DFT results

formula & symmetry & case & method & remark & isotropic component of the ⁵⁷Fe A tensor [MHz] & anisotropic ⁵⁷Fe hyperfine coupling constant b (A∥ = a + 2b) [MHz] \\
\hline
monoclinic hafnium oxide & P2_1/c, #14 & Fe interstitial, charge -1, spin 1/2, about C1 symmetry, nucleus: Fe with 4 O at 1.95 to 2.20 Å and 5 Hf at 2.55 to 2.74 Å, part of the defect and with the most spin & DD-PBE0 on HSE06 geometries & transition-metal guests' couplings missed their lab check; the orbital term is left out, and may be large & -30.0 & -10.1 \\
Si (silicon) & - & Al–Fe complex (Al_Si–Fe_i), charge +1, spin 2, about Cs symmetry, nucleus: Fe with 1 Al at 2.45 Å and 9 Si at 2.47 to 2.90 Å, part of the defect and with the most spin & r2SCAN on HSE06 geometries & transition-metal guests' couplings missed their lab check; the orbital term is left out, and may be large & -8.29 & -1.44 \\